Compound & System & Method & Remark & Result \\
\hline
reaction MoCp(CO)2(NO)* → MoCp(CO)(NO)* + CO* on Mo(321) precovered with 10.8 NH per nm² & in-plane cell area 1.67 nm² & harmonic transition-state theory on rev-vdW-DF2 & this method missed its lab check on clean surfaces' barriers; the saddle has no imaginary mode on a rigid slab; an earlier saddle may be higher; may be too fast, as any rise to the separated fragments isn't counted & log10 of the reactive sticking coefficient at 300 °C, neglecting site blocking by the layer 0.0 \\
amorphous indium gallium oxide with an atomic In:Ga ratio of 3:1 & O atom (neighbours Ga at 1.82 Å (which has 4 O), Ga at 1.84 Å (5 O), In at 2.14 Å (6 O)), pristine structure from quench run 7 & HSE06 ΔSCF on r2SCAN geometries & not checked against measurements; a learned potential made the glass & O 1s core-level binding energy shift relative to the O average in the defect-free film 0.01 eV \\
hydroxylated wurtzite ZnO(0001), with 5.6 bridging OH per nm² & surface O atom (bonded to 2 Zn, and to Ga of the adsorbate; 0.2 Å above the adsorbate-free surface's top heavy atom) beside the adsorbed product of the step O-H* + GaCl3 → O-GaCl2* + HCl, coverage 0.92 per nm² & r2SCAN ΔSCF on r2SCAN+rVV10 geometries & its lab check passed, but had no case like this; the slab has an unscreened polarization field; the product may have lower forms & final-state term of ΔE$_B$(O 1s) relative to the substrate peak 0.20 eV \\
bare β-Ga2O3(010) & ordered monolayer of the phosphonic acid C12H27O3P (R-PO(OH)2 → RPO3H* + H*, R = dodecyl, H* on a surface anion), 2.91 molecules per nm², 2 per cell & r2SCAN+rVV10 on rev-vdW-DF2 geometries & this kind of calculation missed its lab check; such changes were mostly too negative; protons moved, so the layer isn't quite the equation's product; includes a rearrangement of the surface & ΔΦ (vacuum level shift, no band bending) -0.84 eV \\